DFT results

According to DFT-LDA, VHfO4 (#47) has a N(E) within ~0.4 eV of E_F of 0.423 states/eV per atom, a spin polarization near the Fermi level of 96.24 % and a maximum atom-resolved spin moment of 1.052 μ_B.

At the BLYP level, a (100)-oriented La2NBi surface (#129) (thickness t = 9.5 Å) (remark: doubtful: it includes the strain energy of another functional's geometry) shows an E_surf of 0.6 J/m².